crystal, space group, case, method, remark, result
trigonal AlPSnS, P3m1, -, optB88-vdW, -, computed electronic band gap 0.75 eV
orthorhombic YNi4Sn, Cmmm, -, r2SCAN meta-GGA, without LO-TO splitting, highest-frequency Γ mode without LO–TO splitting 310 cm^-1
CaNiF6, R-3, +3% uniaxial strain along [1-100], DFT (PBEsol), -, wavenumber of the lowest-lying optical phonon at the Brillouin zone centre (negative if imaginary) 101.7 cm^-1; ε_∞ (isotropic average) 2.907; mean long-wavelength refractive index 1.705
rhombohedral In7N3Sb4, R3, -, PET-OMat-S (machine-learned potential), -, formation energy per atom 0.12 eV atom⁻¹
orthorhombic Sr2BiSb2, Immm, -, AM05+U, -, D(E) averaged from about 0.2 eV below to about 0.2 eV above E_F 0.412 states/eV per atom
monoclinic Rb2CaThO4, P2/m, -, HSE06 hybrid DFT, -, computed minimum vertical band gap 4.718 eV
monoclinic Ca2MgAsClI2, Pm, -, BEEF-vdW, doubtful, directionally averaged hole effective mass (harmonic mean) 1.236 m0
rhombohedral BeZn3S4, R3m, +1.6% [1-100] uniaxial strain, HSE06 hybrid DFT, -, computed minimum vertical band gap 3.761 eV
trigonal HfTi2S6, P-31m, (0001)-plane biaxial strain: -1.5%, PET-MAD-S 1.6+D3(BJ) (machine-learned potential), -, average volume per atom 19.7 Å³ per atom
Hf3Zr, Pmm2, -, DFT (PBEsol), -, average volume per atom 21.8 Å³ per atom
V6RhSi, Pm-3, -, r2SCAN meta-GGA, -, bulk modulus B 220 GPa
Ba2BiSbO6, R-3, -, DFT (PBEsol), without LO-TO splitting, highest-frequency Γ mode without LO–TO splitting 656 cm^-1